Rh$_6$InAl$_4$Sn(210) slab (Pmmm) by learned potential, on a structure that it relaxed and DFT didn't -> adsorption energy of CO by a learned potential, on a structure that it relaxed and DFT didn't -1.63 eV
WAl$_3$(112) slab (I4/mmm), slab: large by learned potential, on a structure that it relaxed and DFT didn't -> adsorption energy of CO by a learned potential, on a structure that it relaxed and DFT didn't -1.96 eV
Ni$_6$Pd$_5$Ge$_6$(101) slab (I4/mmm) by learned potential, on a structure that it relaxed and DFT didn't -> adsorption energy of CO by a learned potential, on a structure that it relaxed and DFT didn't -1.38 eV
NbRh$_4$Zn$_5$(010) slab (Cmmm) by learned potential, on a structure that it relaxed and DFT didn't -> adsorption energy of CO by a learned potential, on a structure that it relaxed and DFT didn't -0.20 eV